{"formula": "MnNi2Zn", "sg": "Fm-3m", "xc": "SOGGA", "electronic density of states near the Fermi level (within about 0.4 eV) [states/eV per atom]": 0.606, "spin polarisation near the Fermi level [%]": -22.46, "largest local magnetic moment (spin contribution) [μB]": 3.338}
{"formula": "α-PbO2-type GeO2", "case": "Na_{Ge} defect, 1 in 16", "xc": "DFT-PBEsol", "substitution energy [eV]": 7.00}
{"formula": "MoCoGe", "sg": "Pnma", "xc": "DFT-PBEsol", "elastic-constant Debye temperature TD [K]": 430.9}
{"formula": "Li2MnTeO6", "sg": "C2", "case": "(100) surface, 4.7 Å film", "xc": "DFT-PBEsol", "magnetization M [μB per atom]": 0.30}